{"compound": "CH2* on Ru(0001) bearing 1.9 pre-adsorbed 1,3-cyclohexadiene (chd) molecules per nm²", "system": "1.59 nm² cell, chd: 1,3-cyclohexadiene", "method": "RPBE//rev-vdW-DF2", "remark": "the same calculation in rev-vdW-DF2 missed its lab check on clean surfaces", "formation energy relative to CH4(g) and H2(g) [eV]": 1.15}
{"compound": "hydroxylated rutile SnO2(110), with 4.7 terminal OH and 4.7 bridging OH per nm²", "system": "reaction O-H* + InMe3 → O-InMe2* + CH4 (first ligand exchange), 1.29 nm² cell", "method": "r2SCAN+rVV10", "remark": "other bonds change too; sensitive to the slab's thickness", "ΔZPE‡ (transition state minus adsorbed state) [eV]": -0.06, "zero-point vibrational energy (ZPVE) correction to the TS energy, relative to the separated reactants [eV]": -0.03, "change in zero-point energy from the separated reactants to the separated products [eV]": 0.04}
{"compound": "corundum (Al2O3)", "system": "C_O-Cu_i pair, charge 0, spin 1/2, about C1 symmetry, nucleus: C with 4 Al at 1.90 to 1.99 Å and 1 Cu at 1.91 Å, part of the defect, 1.91 Å from the atom with the most spin", "method": "DD-PBE0 on HSE06 geometries", "carbon-13 contact hyperfine coupling [MHz]": 12.1, "¹³C anisotropic hyperfine parameter b (A∥ = a + 2b) [MHz]": 31.8, "Voronoi spin population of the atom [electrons]": 0.317}
{"compound": "C-site B near the boundary between SiO2 and polar-face 4H-SiC", "system": "depth 3.8 Å in the 4H-SiC, SiO2 on Si-face (0001), interface 1", "method": "TASK", "remark": "one site in one model; one charge is only metastable; the same calculation in HSE06 missed its lab check", "E(+1/0) − EV in terms of the 4H-SiC valence band edge [eV]": -0.16}
{"compound": "monoclinic HfO2", "system": "S_O-Sn_Hf pair, charge +1, spin 1/2, on the O site with 3 Hf at a mean 2.08 Å, about C1 symmetry, nucleus: Hf with 6 O at 2.03 to 2.23 Å and 1 S at 2.82 Å, 2.82 Å from the atom with the most spin", "method": "PBEsol on HSE06 geometries", "remark": "this charge is never the stable one", "Voronoi spin population of the atom [electrons]": 0.033}
{"compound": "ordered Hf0.5Zr0.5O2", "space_group": "Pc, monoclinic", "system": "Al_Zr-N_O pair, polar orthorhombic phase, Hf and Zr in alternate (001) planes, charge -1, spin 1/2, on the O site with 1 Hf and 2 Zr at a mean 2.11 Å, about C1 symmetry, nucleus: Zr with 6 O at 2.02 to 2.35 Å and 1 N at 2.25 Å, 2.25 Å from the atom with the most spin", "method": "DFT-HSE06", "⁹¹Zr quadrupole coupling constant CQ [MHz]": 26.1, "asymmetry of the EFG tensor": 0.71, "Voronoi spin population of the atom [electrons]": -0.008, "spin-up minus spin-down s occupation in the atom's PAW sphere [electrons]": -0.003, "Nd↑ − Nd↓ in the atom's PAW sphere [electrons]": -0.009, "f-electron spin density integrated over the atomic PAW sphere [electrons]": 0.001}
{"compound": "gas-phase ion-pair formation e⁻ + HiPr-fmd → CH3CHNCHNHCH(CH3)2⁺ + CH3⁻ + e⁻", "system": "parent molecule: N,N'-diisopropylformamidine", "method": "CCSD(T)//ωB97X-D3(BJ)", "remark": "not checked against measurements", "thermochemical threshold Eth(0 K) [eV]": 8.77}
{"compound": "(0001)-oriented beta-Si3N4 with surface concentrations of 6.0 NH2/nm2 and 6.0 NH/nm2", "system": "reaction N-H* + YCp3 → N-Y(C5H5)2* + CpH (first ligand exchange), simulation cell of area 1.50 nm²", "method": "HSE06-D3(BJ)//r2SCAN+rVV10", "remark": "r2SCAN+rVV10 missed its lab check on barriers", "activation energy from the adsorbed state [eV]": 1.79, "E(TS) − E(separated reactants) [eV]": 0.64, "reverse barrier from the adsorbed products [eV]": 0.78, "effective barrier with desorption included (largest climb from any state to a later one along the reaction path) [eV]": 1.79}
{"compound": "a-In–Ga–Zn–O with cation ratio In:Ga:Zn = 3:1:2", "system": "O atom (bonded to 2 In and 1 Ga; 3.99 Å from the defect) at interstitial H (charge -1; as a hydroxyl; nearest metals Ga at 2.3 Å, Zn at 2.6 Å, In at 2.7 Å, Ga at 2.8 Å and In at 2.8 Å)", "method": "LAK on r2SCAN geometries", "remark": "such values missed their lab check; a learned potential made the glass; it may ionize in a larger cell; metals trap two of the electrons, and in HSE06 such forms are almost never as stable as charge +1", "¹⁷O quadrupolar coupling constant C_Q [MHz]": 3.72}
{"compound": "gaseous Ru(cyclo[CH2CH2CHCHCH2CHCHCH])(CH2CHCH2)2", "method": "ωB97M-V//ωB97X-D3(BJ)", "ground-state multiplicity": 2}
{"compound": "reaction of the OH⁻ anion with Si(OSiH3)F2–OSiH3 (model compound for SiO2) that cleaves the Si–O linkage in water", "system": "extra explicit waters: 2, etchant: 1 M, mechanism: associative", "method": "LC-ωPBE-D3(BJ)/SMD//B3LYP-D4", "remark": "this method missed its lab check", "effective activation Gibbs energy at 25 °C (maximum rise above the lowest preceding minimum, reactants included) [kJ/mol]": 62.8, "log10(k_Eyring/s⁻¹) per bond at 25 °C with 1 mol/L etchant": 1.8}
{"compound": "amorphous indium-gallium oxide (1:1 In:Ga)", "system": "O atom (neighbours Ga at 1.83 Å (which has 3 O), Ga at 1.86 Å (4 O), In at 2.31 Å (6 O); 2.58 Å from the defect) at an O vacancy holding one H (charge -1; as H on metal; the missing O was bonded to 1 In and 2 Ga; nearest metals Ga at 1.7 Å, In at 2.0 Å, Ga at 3.0 Å, Ga at 3.5 Å and Ga at 3.5 Å)", "method": "DFT-r2SCAN", "remark": "not checked against measurements; a learned potential made the glass; it may ionize in a larger cell; metals trap two of the electrons, and in HSE06 such forms are almost never as stable as charge +1; includes a lasting rearrangement of the glass; without the cell's charged background, about 0.2 eV higher per unit of positive charge; with the core hole its sign may differ", "O 1s XPS binding energy shift (initial-state approximation) referenced to the mean of all O sites in the defect-free film [eV]": 0.47, "initial-state O 1s core-level binding energy shift relative to the same atom in the defect-free structure [eV]": 0.84}